DFT results

Compound; Symmetry; System; Functional; Remark; Result
orthorhombic CsKIn2F6; Pmn21, orthorhombic; -; r2SCAN+rVV10; -; "depth of the self-trapped hole's level 3.21 eV; hole self-trapping energy 1.49 eV"
monoclinic Cu2SiSe3; Cc, monoclinic; (13-3) face; r2SCAN+rVV10; may be polar; surface energy 0.52 J/m2
monoclinic Ag23PbTcSb7O32; C2, monoclinic; -; r²SCAN; the magnetic order is undecided; net magnetic moment 0.05 μB/atom
monoclinic Ra3SnSi3Se; C2/m, monoclinic; neutral missing Se atom; r2SCAN+rVV10; -; change of the net moment by a vacancy 0.00 μB
orthorhombic ScGa3O6; Pna21, orthorhombic; (001) face; r²SCAN; may be polar; surface energy 1.77 J/m2
tetragonal Ba2SrFe2O6; I4/mmm, tetragonal; -; r2SCAN+U; -; net magnetic moment 0.00 μB/atom
orthorhombic RbPt3In5Ga; Pmmn, orthorhombic; -; r²SCAN; -; "shear modulus 16 GPa; Young's modulus 42 GPa"
rhombohedral yttrium(III) sulfate; R-3c, rhombohedral; -; HSE; -; calculated band gap 7.78 eV
orthorhombic AlTiNbO6; Cmmm, orthorhombic; -; r²SCAN; -; bulk modulus 233 GPa
hexagonal ScTaN2; P63/mmc, hexagonal; neutral missing N atom, at the N-rich extreme; r²SCAN; -; formation energy 4.58 eV
monoclinic Be4ZrN4; P2/c, monoclinic; -; HSE; -; "complexity factor of the holes in HSE06 1.7; hole mass in HSE06, in the lightest direction 0.59 mₑ; hole mass in HSE06, in the heaviest direction 3.82 mₑ; least vertical distance from the holes' band to the next, near its edge, in HSE06 0.03 eV; assured complexity factor of the holes in HSE06 1.7; assured density-of-states mass of the holes in HSE06 1.74 mₑ"
monoclinic BaSrOI2; C2/m, monoclinic; -; r²SCAN; -; formation energy -2.45 eV/atom
monoclinic ferrous oxide; C2/m, monoclinic; -; HSE; -; calculated band gap 1.72 eV
rhombohedral Zr6SiBr12; R-3, rhombohedral; (10-11) face; RPBE; relaxed again to a c axis 9% longer than its try's; adsorption energy of H by RPBE -0.33 eV
tetragonal Pd15Se2; P4mm, tetragonal; -; r²SCAN; -; "mean surface energy of the equilibrium shape 0.91 J/m²; share of the equilibrium shape on its main form of face 52 %; flatness of the equilibrium shape 2.43; elongation of the equilibrium shape 1; sphericity of the equilibrium shape 0.81; formation energy of a 5 nm particle 0.058 eV per atom"
tetragonal W24Mo3TcGeAs; P4mm, tetragonal; -; r²SCAN; -; bulk modulus 271 GPa